Calculated properties

* AsGeSe (Pnna), copper interstitial (Cu_i): r2SCAN+rVV10 with HSE06 band edges (remark: not converged with the cell's size; a lower state may be missing; less sure for a partly filled d or f shell) (-1/+1) level relative to the valence band maximum 1.90 eV, (-1/+1) level's depth below the conduction band minimum 0.37 eV
* 180° domain wall on (110) in polar orthorhombic (Pca21) Zr0.75Hf0.25O2, with the tetragonal pattern reversed and the polar layers in register, cations ordered with one Hf in each 12-atom cell: HSE06 on r2SCAN+rVV10 geometries (remark: not checked against measurements) calculated bandgap (of a single domain, on the supercell's k-mesh) 5.60 eV, calculated bandgap (with the walls, on the supercell's k-mesh) 5.61 eV, ΔE_VBM relative to a single domain -0.02 eV, conduction band edge energy referenced to the single-domain conduction band edge -0.01 eV
* gas-phase dissociative ionization e⁻ + InMe(NH2)2 → In(NH2)2 + CH3⁺ + 2 e⁻: B2GP-PLYP-D3(BJ)//ωB97X-D3(BJ) (remark: not checked against measurements) 0 K thermochemical limit for the reaction 12.45 eV
* M-phase (P21/c) ZrO2 (011) film with 8 layers of metal ions and vacuum on both sides, 1 NH3 adsorbed on each surface per 38 Å² cell: r2SCAN+rVV10 (remark: not checked against measurements) mean cation Bader charge QB in cation layer 1 from the surface, averaged over the upper and lower faces 2.64 e, mean cation Bader charge QB in cation layer 2 from the surface, averaged over the upper and lower faces 2.66 e, mean cation Bader charge QB in cation layer 3 from the surface, averaged over the upper and lower faces 2.68 e, mean cation Bader charge QB in cation layer 4 from the surface, averaged over the upper and lower faces 2.67 e
* clean (100) surface of aluminum, recoil ejection of Al from the surface, kick 25° from the outward normal at a random open azimuth to the Al atom, which has 8 Al-Al bonds to the surface and is outermost, 1.27 nm² cell at 0 K, one trajectory after a recoil of 5.666 eV: r2SCAN molecular dynamics atomic-sphere-projected spin magnetic moment of the aluminum at 77.48 fs into the trajectory 0.00 Bohr magnetons, atomic-sphere-projected spin magnetic moment of the aluminum at 95.29 fs into the trajectory 0.00 Bohr magnetons, atomic-sphere-projected spin magnetic moment of the aluminum at 117.26 fs into the trajectory 0.09 Bohr magnetons, atomic-sphere-projected spin magnetic moment of the aluminum at 145.65 fs into the trajectory 0.10 Bohr magnetons
* reaction Al(N(CH3)2)2* → Al(N(CH3)2)* + N(CH3)2* on Al-terminated γ-TiAl(110): harmonic transition-state theory on r2SCAN+rVV10//rev-vdW-DF2 (remark: the same calculation in rev-vdW-DF2 missed its lab check on barriers; the slab's lower magnetic state isn't used) base-10 logarithm of the forward reaction rate constant in s⁻¹ at 200 °C 1.4, base-10 logarithm of the forward reaction rate constant in s⁻¹ at 300 °C 3.7, base-10 logarithm of the forward reaction rate constant in s⁻¹ at 400 °C 5.3, base-10 logarithm of the per-site reverse rate constant in s⁻¹ at 300 °C and unit coverages 9.7
* hexagonal GaN, vacancy–manganese complex (V_Ga–Mn_Ga), spin state with total moment 1 μB for defect charge +2 and 2 μB for defect charge +1: r2SCAN meta-GGA (remark: the spin is unsure; may be a broken-symmetry spin state) ΔQ (+2/+1) 1.73 amu^½ Å, maximum ionic displacement between the +2 and +1 charge states 0.18 Å
* gas-phase reaction MoCpMe(CO)3 → MoCp(CO)3 + Me: a collision-limit estimate on ωB97M-V//PBE0-D3(BJ) (remark: not checked against measurements) upper limit of log10 k∞ (k∞ in s⁻¹) at 200 °C -2.4, upper limit of log10 k∞ (k∞ in s⁻¹) at 300 °C 1.2, upper limit of log10 k∞ (k∞ in s⁻¹) at 400 °C 3.8